{"compound": "Sc4Ni3PtCu4Sn4", "space_group": "P-43m", "method": "DFT (r2SCAN)", "mean atomic volume [A^3/atom]": 15.9}
{"compound": "BaCuSnSb", "space_group": "Cmcm", "method": "DFT (r2SCAN)", "electronic DOS in a window of about ±0.2 eV centered on the Fermi energy [states/eV per atom]": 0.356}
{"compound": "G-phase MnAl12", "system": "tin on the aluminum site (Sn_Al), 1/24 substitution", "method": "optPBE-vdW", "electronic DOS in a window of about ±0.4 eV centered on the Fermi energy [states/eV per atom]": 0.312}
{"compound": "cubic trihafnium tetranitride", "space_group": "I-43d", "system": "barium on the hafnium site (Ba_Hf), 1/12 substitution", "method": "DFT (LDA)", "remark": "doubtful: it includes the strain energy of another functional's geometry", "substitutional energy [eV]": 7.14}
{"compound": "MgZrPdCu", "space_group": "F-43m", "system": "(110) surface, 11.3 Å film", "method": "hybrid DFT (HSE06)", "remark": "doubtful", "electronic DOS in a window of about ±0.2 eV centered on the Fermi energy [states/eV per atom]": 0.598}
{"compound": "MgAl2Se4", "space_group": "R-3m", "system": "freestanding sheet, 2L", "method": "HLE17", "CBM depth below vacuum [eV]": 4.49}
{"compound": "MgAgO2", "space_group": "Cmmm", "method": "DFT (PBEsol)", "elastic-constant Debye temperature TD [K]": 428.0}
{"compound": "Pd2Ge", "space_group": "P31m", "system": "Sn substituting for Pd (11-fold site), 1 in 18", "method": "optPBE-vdW", "electronic DOS in a window of about ±0.4 eV centered on the Fermi energy [states/eV per atom]": 0.255}